First-principles data

| compound | case | theory | remark | result |
|---|---|---|---|---|
| amorphous In-Zn-O with In:Zn = 1:5 | O atom (bonded to 4 Zn; 2.76 Å from the defect) at interstitial H (charge -1; as a hydroxyl; nearest metals Zn at 2.4 Å, Zn at 2.4 Å, In at 2.6 Å, Zn at 2.7 Å and In at 2.9 Å) | LAK on r²SCAN geometries | such values missed their lab check; a learned potential made the glass; it may ionize in a larger cell; metals trap two of the electrons, and in HSE06 such forms are almost never as stable as charge +1 | ¹⁷O C_Q 2.63 MHz |
| amorphous InGaZnO4 of low density (5.53 g/cm³) | O atom (bonded to 1 In and 2 Ga; 2.84 Å from the defect) at an O vacancy with one H 2.6 Å away (charge -1; as H on metal; the missing O was bonded to 2 In and 1 Zn; the metals nearest to the vacant site are In at 1.5 Å, In at 1.9 Å, Zn at 3.3 Å, Zn at 3.4 Å and Zn at 3.5 Å) | r²SCAN | such values missed their lab check; a learned potential made the glass; the structure isn't a minimum in HSE06; metals trap two of the electrons, and in HSE06 such forms are almost never as stable as charge +1 | ¹⁷O C_Q 5.44 MHz; η_Q 0.27 |
| amorphous In-Ga-Zn-O (In:Ga:Zn = 4:1:1) | O atom (bonded to 2 In and 1 Zn at 1.96 to 2.05 Å), quenched, defect-free, sample ID 5 | LAK on r²SCAN geometries | such values missed their lab check; a learned potential made the glass | ¹⁷O C_Q 4.43 MHz |
| amorphous Ga-Zn-O with Ga:Zn = 1:2 | O atom (bonded to 1 Ga and 3 Zn at 1.84 to 2.09 Å) (the higher in coupling of 2 such), quenched, defect-free, sample ID 3 | LAK on r²SCAN geometries | such values missed their lab check; a learned potential made the glass | ¹⁷O C_Q 2.91 MHz |
| amorphous Ga-Zn oxide (Ga:Zn = 5:1) | O atom (bonded to 2 Ga and 1 Zn at 1.82 to 1.99 Å) (the higher in coupling of 2 such), defect-free, quenched sample 3 | LAK on r²SCAN geometries | such values missed their lab check; a learned potential made the glass | ¹⁷O C_Q 5.90 MHz |
| amorphous In-Ga-O with In:Ga = 1:5 | O atom (bonded to 3 Ga at 1.85 to 2.02 Å), quenched, defect-free, sample ID 7 | LAK on r²SCAN geometries | such values missed their lab check; a learned potential made the glass | ¹⁷O C_Q 5.03 MHz |
| amorphous In-Ga-Zn-O (In:Ga:Zn = 2:3:1) | O atom (of a hydroxyl; neighbours Ga at 1.90 Å (which has 4 O), In at 2.24 Å (6 O), In at 2.57 Å (4 O); H at 0.989 Å; 0.99 Å from the defect) at interstitial H (charge -1; as a hydroxyl; nearest metals Ga at 2.4 Å, Ga at 2.8 Å, Zn at 2.8 Å, In at 2.9 Å and In at 3.1 Å) | HSE06 on r²SCAN geometries | such values missed their lab check; a learned potential made the glass; it may ionize in a larger cell; metals trap two of the electrons, and in HSE06 such forms are almost never as stable as charge +1; includes a lasting rearrangement of the glass | ¹⁷O C_Q 5.76 MHz; η_Q 0.73 |
| amorphous In-Ga-Zn-O (In:Ga:Zn = 1:2:1) | O atom (bonded to 3 Ga at 1.83 to 2.03 Å), quenched, defect-free, sample ID 8 | r²SCAN with semicore states | such values missed their lab check; a learned potential made the glass | ¹⁷O C_Q 5.89 MHz |